{"compound": "bare (111) face of copper", "system": "bis(ethylcyclopentadienyl)ruthenium adsorbed on a full inhibitor layer of benzenethiol (bound by PhSH → C6H5S* + ½ H2; 5.4 per nm²), less one molecule per cell,, 1.48 nm² periodic slab model", "method": "transition-state theory on optB88-vdW//r2SCAN+rVV10", "remark": "not checked against measurements; with estimated vibrations", "log10 of the molecular desorption rate constant in s⁻¹ at 150 °C": 10.7, "log10 of the molecular desorption rate constant in s⁻¹ at 250 °C": 12.1, "log10 of the molecular desorption rate constant in s⁻¹ at 350 °C": 13.1}
{"compound": "amorphous Al2O3 with 7.2 OH/nm²", "system": "tetrakis(dimethylamido)molybdenum adsorbed on a full inhibitor layer of (dimethylamino)trimethylsilane (bound by SiMe3(NMe2) + H* → SiC3H9* + C2H7N; 2.7 per nm²), 1.11 nm² periodic slab model", "method": "transition-state theory on optB88-vdW//r2SCAN+rVV10", "remark": "not checked against measurements; one patch of a glass that a learned potential made; the slab has a lower form; with estimated vibrations", "log10 of the molecular desorption rate constant in s⁻¹ at 150 °C": 8.7, "log10 of the molecular desorption rate constant in s⁻¹ at 250 °C": 10.6, "log10 of the molecular desorption rate constant in s⁻¹ at 350 °C": 11.9}